With HSE06 hybrid DFT, we obtain for tetragonal Rb2SiTe4Zn in I-42m a calculated band gap of 1.87 eV. Calculations on cubic Fe2GeTa in Fm-3m with r2SCAN meta-GGA yield a calculated band gap of 0.00 eV. With HSE06 hybrid DFT, we obtain for Cs3HI2 in Amm2 a calculated band gap of 3.68 eV. Calculations on orthorhombic Cd5ClHS6Zn in Pmn21 with HSE06 hybrid DFT yield a calculated band gap of 2.47 eV. Calculations on Sr5O2(AsO3)(AsO4) in P1 with HSEsol yield a calculated band gap of 4.25 eV. Calculations on triclinic Bi2O12SbSc3 in P-1 with HSE06 hybrid DFT yield a calculated band gap of 2.55 eV. Calculations on rhombohedral BiNaSe2 in R-3m with HSE06 hybrid DFT yield a calculated band gap of 1.70 eV. Calculations on triclinic Li2Mo3Se4 in P-1 with HSE06 hybrid DFT yield a calculated band gap of 1.93 eV. With r2SCAN meta-GGA, we obtain for AlTiO3 in R-3 a calculated band gap of 0.44 eV. Calculations on rhombohedral As2Ba6Ca2Te5 in R-3m with HSE06 hybrid DFT yield a calculated band gap of 2.17 eV. Calculations on La2MgRe3 in P63/mmc with r2SCAN meta-GGA yield a calculated band gap of 0.00 eV. Calculations on monoclinic Ca16FO31Si7Tl in Pm with PBE0 yield a calculated band gap of 4.68 eV. With HSE06 hybrid DFT, we obtain for tetragonal Al2GaV in I-4m2 a calculated band gap of 0.00 eV. Calculations on monoclinic aluminum tantalate in P2/c with HSE06 hybrid DFT yield a calculated band gap of 5.29 eV. With r2SCAN meta-GGA, we obtain for rhombohedral O6Sr4Tc in R-3c a calculated band gap of 1.84 eV. With r2SCAN meta-GGA, we obtain for LaMgSn in Pnma a calculated band gap of 0.00 eV. Calculations on monoclinic Na2NbO6Sb in P21/c with HSE06 hybrid DFT yield a calculated band gap of 4.34 eV. With HSE06 hybrid DFT, we obtain for orthorhombic As4BeSi2Zn in P2221 a calculated band gap of 1.59 eV. Calculations on rhombohedral Cu6STe3 in R3c with r²SCANh yield a calculated band gap of 0.00 eV. With HSE06 hybrid DFT, we obtain for orthorhombic Ba3O9Ru2 in Cmcm a calculated band gap of 0.93 eV. With HSE06 hybrid DFT, we obtain for half-Heusler RhScTe a calculated band gap of 1.07 eV. With HSE06 hybrid DFT, we obtain for monoclinic AgBaCuGeS4 in C2 a calculated band gap of 1.84 eV. Calculations on Ca3Cd2As2Se2 in R-3m with HSE06 hybrid DFT yield a calculated band gap of 1.53 eV. With HSE06 hybrid DFT, we obtain for orthorhombic Li2O6PbTe in Pnn2 a calculated band gap of 3.15 eV. With HSE06 hybrid DFT, we obtain for LiGdGe30Te24Se8 in Cm a calculated band gap of 0.67 eV. With HSE06+D3, we obtain for orthorhombic BiCaCsMgTe in Pnma a calculated band gap of 1.55 eV. Calculations on monoclinic phosphorus in P21/m with HSE06 hybrid DFT yield a calculated band gap of 2.69 eV. Measurements on P (black phosphorus, Cmce) find a band gap of 0.3 eV (bulk). With r2SCAN meta-GGA, we obtain for TiWAl2 in I4/mmm a calculated band gap of 0.00 eV. With DD-r²SCANH, we obtain for monoclinic B3FN2O in P21 a calculated band gap of 8.23 eV. With r2SCAN meta-GGA, we obtain for RaSc2Os in P4/nmm a calculated band gap of 0.00 eV. Calculations on Mg2Ni2Ir11Cu3Zn2 in Pmm2 with r2SCAN meta-GGA yield a calculated band gap of 0.00 eV. With HSE06 hybrid DFT, we obtain for Sb5O6Cl3 in R-3c a calculated band gap of 3.52 eV.